Calculated properties

When an In atom (neighbours O at 2.03, 2.07, 2.09, 2.21 and 2.28 Å; nearest metal Zn at 2.93 Å; 2.31 Å from the defect) at an O vacancy (charge +1; the missing O was bonded to 1 In and 2 Ga; nearest metals Ga at 1.8 Å, Ga at 2.0 Å, In at 2.3 Å, Ga at 3.4 Å and Zn at 3.6 Å) in amorphous phase of In-Ga-Zn-O with 2:3:1 cation stoichiometry is calculated with HSE06 on r2SCAN geometries (remark: not checked against measurements; a learned potential made the glass; this method's Ga and In couplings were 30 to 70% too small in two measured radicals; the isotropic part lacks core polarization; this form is never the stable one in HSE06), the isotropic part of the ¹¹⁵In hyperfine tensor is 146 MHz, the smallest-magnitude eigenvalue of the In-115 hyperfine matrix is 139 MHz, the ¹¹⁵In hyperfine coupling tensor principal component (intermediate in magnitude) is 139 MHz and the principal ¹¹⁵In hyperfine coupling constant of greatest magnitude is 159 MHz.

We ran PBEsol on Ti substituting for Si at the coincidence interface of C54 TiSi2(001) with Ta-terminated WC-type TaN(0001) (one antisite atom per 1.38 nm², matched at 7:19 surface cells, rotated by 4.2°, TaN strained by -1.2% and -1.8%, with a the shortest axis and c the longest) (remark: the same calculation in r2SCAN missed its lab check; an idealized interface, with no sites tried inside the TaN; the conductor would break within itself first) and found that its work-of-separation change per antisite atom, Rice–Wang, TiSi2 fracture surface (embrittling if negative) is -0.74 eV.